{"formula": "Li6CdGe3Te2Se4S4", "sg": "Pc", "xc": "DFT-r2SCAN", "net magnetization [μB/atom]": 0.00}
{"formula": "KNa11BiNb3O16", "sg": "P1", "xc": "DFT-HSE06", "calculated bandgap energy [eV]": 3.75}
{"formula": "Ni6GaGe2Sb", "sg": "Pmc2_1", "xc": "DFT-r2SCAN", "net magnetization [μB/atom]": 0.00}
{"formula": "YAl4N5", "sg": "R3m", "xc": "DFT-r2SCAN", "D_calc [g/cm^3]": 3.86, "energy above the convex hull of competing phases [meV atom⁻¹]": 178, "energy of cohesion [eV per atom]": 5.76}
{"formula": "NiTeSe (110) surface", "sg": "Pmn2_1", "xc": "r2SCAN+D4", "surface energy σ [J/m2]": 0.50}
{"formula": "V2W (01-12) surface", "sg": "P-3m1", "xc": "DFT-r2SCAN", "WF [eV]": 4.43}
{"formula": "Zr2Si2AsTe (001) surface", "sg": "P4mm", "xc": "the study of adsorption in HSE06 (starting from r2SCAN's structures)", "HSE06 ΔE_ads(H) [eV]": -0.53}
{"formula": "PaPt5Al", "sg": "P4/mmm", "xc": "DFT-r2SCAN", "formation energy per atom [eV per atom]": -1.01}
{"formula": "LaTa3W3MoSe14", "sg": "P-6", "case": "(0001) surface", "xc": "HSE06, as a correction to r2SCAN+rVV10", "IP (HSE06, most stable facet) [eV]": 3.39, "E_vac − EC (HSE06) [eV]": 1.98}
{"formula": "LaGdUO6", "sg": "P-3m1", "xc": "DFT-r2SCAN", "shear modulus μ [GPa]": 69, "elastic modulus (E) [GPa]": 182}
{"formula": "Ca3Sc2Hf5N10", "sg": "C2/m", "xc": "DFT-r2SCAN", "formation energy per atom [eV per atom]": -1.91}
{"formula": "VMnP", "sg": "P4/nmm", "xc": "r2SCAN+rVV10", "maximum on-site magnetic moment [μ_B]": 2.07, "saturation magnetization [T]": 0.00, "unsigned degree of spin polarisation at EF [%]": 0.00}
{"formula": "Ti2RuCu (111) surface", "sg": "P4/mmm", "xc": "DFT-r2SCAN", "surface energy σ [J/m2]": 2.10}
{"formula": "Li4Pr2BeSiO8", "sg": "P-42m", "xc": "DFT-r2SCAN", "volume per atom [A^3/atom]": 10.4}
{"formula": "CsLu2CuTeSe3", "sg": "Cmcm", "xc": "the study of doping limits (r2SCAN+rVV10, against HSE06's band edges)", "p-type pinning level E_pin − E_VBM [eV]": -0.22, "n-type doping limit below the conduction band minimum [eV]": 0.84}
{"formula": "CaMnAlO4", "sg": "Pnma", "xc": "r2SCAN+U", "formation energy per atom [eV per atom]": -2.88}